1. cubic Cu$_2$MgMn$_3$O$_8$ (No. 212): r2SCAN+U nearest-neighbour Mn–O distance 1.92 angstrom, nearest-neighbour Cu–O distance 1.98 angstrom, nearest-neighbour Mg–O distance 2.07 angstrom
2. double perovskite Sr$_2$ScTaO$_6$ (No. 14): r2SCAN volume 13.1 Å³ per atom
3. orthorhombic FePd$_6$Cu$_5$ (No. 65): r2SCAN nearest-neighbour Fe–Pd distance 2.57 angstrom, nearest-neighbour Pd–Cu distance 2.58 angstrom
4. rhombohedral NaSr$_3$IrO$_6$ (No. 167): r2SCAN energy offset ΔE to the next same-spin valence band 0.00 eV